harmonic transition-state theory on optB88-vdW//rev-vdW-DF2 run on reaction Co(cyclo[C(CHCH3)CHCHCHCH])* → Co* + cyclo[C(CHCH3)CHCHCHCH]* on Co/Si-terminated CoSi2(110) (remark: the same calculation in rev-vdW-DF2 missed its lab check on barriers) finished: 300 °C reverse rate constant per site at unit coverages, log10(k/s⁻¹) = 5.2
harmonic transition-state theory on r2SCAN+rVV10//rev-vdW-DF2 run on the reaction Ru(C6H6)(tmm)* + O* → Ru(cyclo[CCHCHCHCHCH])(tmm)* + OH* on Ru(0001), tmm: trimethylenemethane (remark: the same calculation in rev-vdW-DF2 missed its lab check on barriers; an adsorbate's ring lies on the surface, and has nearly left its metal) finished: 300 °C reverse rate constant per site at unit coverages, log10(k/s⁻¹) = -25.3
harmonic transition-state theory on rev-vdW-DF2 run on reaction Ni(tmeda)Cl* + AlH(CH3)2Cl* → Ni(tmeda)(CH3)Cl* + AlH(CH3)Cl* on Al-terminated Ni2Al3(10-11), tmeda: tetramethylethylenediamine (remark: this method missed its lab check on barriers; a bond is so stretched that an adsorbate may be little more than its pieces; the barrier may be far too high, as the path may not begin at the reactant's lowest pose) finished: 300 °C reverse rate constant per site at unit coverages, log10(k/s⁻¹) = 0.0
harmonic transition-state theory on rev-vdW-DF2 run on reaction RhO(hfac)* → Rh(hfac)* + O* on Rh(100), hfac: hexafluoroacetylacetonate (remark: this method missed its lab check on barriers; a bond is so stretched that an adsorbate may be little more than its pieces) finished: 300 °C reverse rate constant per site at unit coverages, log10(k/s⁻¹) = 9.4
harmonic transition-state theory on rev-vdW-DF2 run on reaction Si2H6* → SiH3SiH2* + H* on Si-terminated IrSi(011) (axes b < a < c) precovered with 2.5 CH2CHCH2 per nm², A = 1.57 nm² (remark: this method missed its lab check on clean surfaces' barriers; the saddle has no imaginary mode on a rigid slab; the saddle is mainly another motion than the bond's breaking) finished: 300 °C reverse rate constant per site at unit coverages, log10(k/s⁻¹) = -5.8, log10 of the reactive uptake coefficient at 300 °C, excluding site blocking by the layer = -2.5
harmonic transition-state theory on RPBE//rev-vdW-DF2 run on reaction Si3H8* + Cl* → SiH3SiH2SiH2* + HCl* on Ni-terminated δ-Ni2Si(100) (axes b < a < c) precovered with 5.7 Cl per nm², A = 1.05 nm² (remark: an adsorbed state may be short-lived; an adsorbate has partly split; the barrier may be too high, as the path starts above the reactants' lowest state; the layer rearranges into a higher form than its reference, and a lower one may exist; close to its periodic image, so may depend on the cell's size) finished: 300 °C reverse rate constant per site at unit coverages, log10(k/s⁻¹) = -5.3
harmonic transition-state theory on rev-vdW-DF2 run on surface reaction MoI4(ads) → MoI3(ads) + I(ads) on the Mo/N-terminated (001) plane of β-Mo2N (remark: this method missed its lab check on barriers; the program warned about an electronic state; it probably has a faster way to split; no saddle, as the path falls straight to the products; a reactant or product has no intact minimum; further bonds break past the saddle) finished: 300 °C reverse rate constant per site at unit coverages, log10(k/s⁻¹) = 10.2
harmonic transition-state theory on RPBE//rev-vdW-DF2 run on SiH2F* dissociation to SiHF* + H* at the (100) surface of iridium (remark: no saddle, as the path falls straight to the products; a reactant or product has no intact minimum) finished: 300 °C reverse rate constant per site at unit coverages, log10(k/s⁻¹) = 1.8